Computed values

CCSD(T)//ωB97X-D3(BJ) run on the gas-phase dissociative ionization e⁻ + P(NMe2) → P⁺ + NMe2 + 2 e⁻ (remark: not checked against measurements; spin-contaminated) finished: thermochemical threshold energy at 0 K = 13.26 eV
B2GP-PLYP-D3(BJ)//ωB97X-D3(BJ) run on gas-phase dissociative ionization e⁻ + SiMe2(OMe) → SiMe(OMe)⁺ + CH3 + 2 e⁻ (remark: not checked against measurements) finished: thermochemical threshold energy at 0 K = 9.98 eV
PBE0-D3(BJ)//ωB97X-D3(BJ) run on gas-phase ion-pair formation e⁻ + GaMe2(CH2tBu) → GaMe2⁻ + CH2tBu⁺ (rearranged) + e⁻ (remark: not checked against measurements) finished: thermochemical threshold energy at 0 K = 8.52 eV
B2GP-PLYP-D3(BJ)//ωB97X-D3(BJ) run on the gas-phase dissociative electron attachment e⁻ + YI2(OH) → YI(OH)⁻ + I (remark: not checked against measurements) finished: thermochemical threshold energy at 0 K = 2.74 eV
ωB97M-V//ωB97X-D3(BJ) run on gas-phase dissociative ionization e⁻ + BH2(SiMe3) → BH(SiMe3)⁺ + H + 2 e⁻ (remark: not checked against measurements) finished: thermochemical threshold energy at 0 K = 11.10 eV
r²SCAN-D4//ωB97X-D3(BJ) run on SiHClBr⁻ formation by electron attachment to gas-phase SiH₂ClBr with loss of a neutral hydrogen atom (remark: not checked against measurements) finished: thermochemical threshold energy at 0 K = 1.38 eV
CCSD(T)//ωB97X-D3(BJ) run on gas-phase dissociative ionization e⁻ + SiMe2(nPr) → SiMe(nPr)⁺ + CH3 + 2 e⁻ (remark: not checked against measurements) finished: thermochemical threshold energy at 0 K = 10.21 eV
ωB97M-V//ωB97X-D3(BJ) run on gas-phase dissociative ionization e⁻ + TaF4(NHtBu) → TaF3(NHtBu) + F⁺ + 2 e⁻ (remark: not checked against measurements) finished: thermochemical threshold energy at 0 K = 23.57 eV
CCSD(T)//ωB97X-D3(BJ) run on ionizing collision of an electron with a free SiH(SH) molecule producing Si(SH) + H⁺ + 2e (remark: not checked against measurements) finished: thermochemical threshold energy at 0 K = 16.78 eV
ωB97M-V//ωB97X-D3(BJ) run on electron-impact ion-pair formation from gas-phase In(O₂CH) giving In⁺ + O₂CH⁻ (remark: not checked against measurements) finished: thermochemical threshold energy at 0 K = 6.78 eV
B2GP-PLYP-D3(BJ)//ωB97X-D3(BJ) run on PCl₂⁺ + NCO⁻ channel in the electron-impact ion-pair dissociation of gas-phase PCl₂(NCO) (remark: not checked against measurements) finished: thermochemical threshold energy at 0 K = 8.64 eV
PBE0-D3(BJ)//ωB97X-D3(BJ) run on ionizing collision of an electron with a free SO₂I₂ molecule producing SOI₂ + O⁺ + 2e (remark: not checked against measurements) finished: thermochemical threshold energy at 0 K = 17.79 eV
ωB97M-V//ωB97X-D3(BJ) run on dissociative (e,2e) ionization of gas-phase Ta(CF₃)F₄ to CF₃⁺ and neutral TaF₄ (remark: not checked against measurements) finished: thermochemical threshold energy at 0 K = 11.68 eV
B2GP-PLYP-D3(BJ)//ωB97X-D3(BJ) run on production of NH₂⁻ plus WF₅ by dissociative attachment of a free electron to vapor-phase WF₅(NH₂) (remark: not checked against measurements) finished: thermochemical threshold energy at 0 K = 2.79 eV
B2GP-PLYP-D3(BJ)//ωB97X-D3(BJ) run on the gas-phase dissociative electron attachment e⁻ + RuH2(PF3)2 → RuH2(PF3) + PF3⁻ (remark: not checked against measurements) finished: thermochemical threshold energy at 0 K = 2.11 eV
B2GP-PLYP-D3(BJ)//ωB97X-D3(BJ) run on gas-phase dissociative ionization e⁻ + Ti(NMe2)2(OH)2 → Ti(NMe2)(OH)2⁺ + NMe2 + 2 e⁻ (remark: not checked against measurements) finished: thermochemical threshold energy at 0 K = 9.59 eV
r²SCAN-D4//ωB97X-D3(BJ) run on gas-phase dissociative electron attachment e⁻ + CoCp(OH2) → CoCp⁻ + H2O (remark: not checked against measurements; a structure keeps a stray imaginary mode) finished: thermochemical threshold energy at 0 K = -0.04 eV
ωB97M-V//ωB97X-D3(BJ) run on electron-impact ion-pair formation from gas-phase Hf(NH₂) giving Hf⁺ + NH₂⁻ (remark: not checked against measurements; spin-contaminated; an atom's spin-orbit lowering may be too small) finished: thermochemical threshold energy at 0 K = 10.19 eV
PBE0-D3(BJ)//ωB97X-D3(BJ) run on gas-phase dissociative electron attachment e⁻ + GeH3Me → GeH2Me⁻ + H (remark: not checked against measurements) finished: thermochemical threshold energy at 0 K = 2.14 eV
B2GP-PLYP-D3(BJ)//ωB97X-D3(BJ) run on the gas-phase dissociative electron attachment e⁻ + PHEt → PH + C2H5⁻ (remark: not checked against measurements) finished: thermochemical threshold energy at 0 K = 3.03 eV
r²SCAN-D4//ωB97X-D3(BJ) run on electron-induced heterolytic dissociation GeH₂(OH₂) → GeH₂⁻ + H₂O⁺ in the gas phase (remark: not checked against measurements) finished: thermochemical threshold energy at 0 K = 11.64 eV
CCSD(T)//ωB97X-D3(BJ) run on gas-phase dissociative ionization e⁻ + BMe2(OMe) → BMe2⁺ + OCH3 + 2 e⁻ (remark: not checked against measurements) finished: thermochemical threshold energy at 0 K = 11.97 eV
PBE0-D3(BJ)//ωB97X-D3(BJ) run on reaction RuClBr(g) + e⁻ → RuBr⁺(g) + Cl(g) + 2e⁻ (remark: not checked against measurements) finished: thermochemical threshold energy at 0 K = 11.97 eV
ωB97M-V//ωB97X-D3(BJ) run on gas-phase dissociative ionization e⁻ + TiCl3(OtBu) → TiCl2(OtBu)⁺ + Cl + 2 e⁻ (remark: not checked against measurements) finished: thermochemical threshold energy at 0 K = 11.89 eV
ωB97M-V//ωB97X-D3(BJ) run on gas-phase dissociative ionization e⁻ + AlCl2(NEt2) → AlCl(NEt2)⁺ + Cl + 2 e⁻ (remark: not checked against measurements) finished: thermochemical threshold energy at 0 K = 11.51 eV
r²SCAN-D4//ωB97X-D3(BJ) run on ion-pair production in the gas phase (e + SO₂Br → SO₂⁺ + Br⁻ + e) (remark: not checked against measurements) finished: thermochemical threshold energy at 0 K = 9.16 eV
B2GP-PLYP-D3(BJ)//ωB97X-D3(BJ) run on gas-phase dissociative electron attachment e⁻ + Y(SMe)3 → Y(SMe)2⁻ (rearranged) + SMe (remark: not checked against measurements) finished: thermochemical threshold energy at 0 K = 2.76 eV
PBE0-D3(BJ)//ωB97X-D3(BJ) run on SiFCl⁻ formation by electron attachment to gas-phase SiHFCl with loss of a neutral hydrogen atom (remark: not checked against measurements) finished: thermochemical threshold energy at 0 K = 1.05 eV
r²SCAN-D4//ωB97X-D3(BJ) run on ion-pair production in the gas phase (e + SiOClBr → SiOBr⁺ + Cl⁻ + e) (remark: not checked against measurements) finished: thermochemical threshold energy at 0 K = 9.78 eV
B2GP-PLYP-D3(BJ)//ωB97X-D3(BJ) run on dissociative (e,2e) ionization of gas-phase NbF₄(NCO) to NCO⁺ and neutral NbF₄ (remark: not checked against measurements) finished: thermochemical threshold energy at 0 K = 15.72 eV
CCSD(T)//ωB97X-D3(BJ) run on the gas-phase ion-pair formation e⁻ + Se(OH)2 → Se(OH)⁺ + OH⁻ + e⁻ (remark: not checked against measurements) finished: thermochemical threshold energy at 0 K = 10.26 eV
r²SCAN-D4//ωB97X-D3(BJ) run on reaction WOCl₄(g) + e⁻ → WCl₄⁺(g) + O(g) + 2e⁻ (remark: not checked against measurements) finished: thermochemical threshold energy at 0 K = 14.33 eV